Calculated properties

formula  space group  system  expt.  theory  result
Pd2Cu2InSn  I4mm  +1.6% biaxial strain in the (110) plane, other dimensions held  -  GGA-PBEsol  calculated band gap 0.00 eV
Cu3V  Pm-3m  -  -  SevenNet-l3i5 (machine-learned potential)  energy of formation 0.26 eV/atom
chalcopyrite copper indium disulfide  -  -  band gap = 1.5 eV (chalcopyrite)  HSE  calculated band gap 1.20 eV
thortveitite-type scandium pyrosilicate  -  biaxially strained by -1.2% in the (001) plane  -  r²SCAN  energy relative to the unstrained cell 2.645 meV/atom; mean in-plane stress, positive in tension -3.094 GPa